First-principles data

SrSn4Se5 (space group Immm) was studied in PBEsol, where its volume equals 27.2 Å³/atom.

Sc3RuRh2Ga3 (space group P-62m) was studied in PBEsol, where its volume equals 16.1 Å³/atom.

Within PBEsol, TaWSi2 (space group Amm2) is found to have a volume of 14.6 Å³/atom.

Within SG4, In4AlAs5 (space group Imm2) is found to have a volume of 26.9 Å³/atom.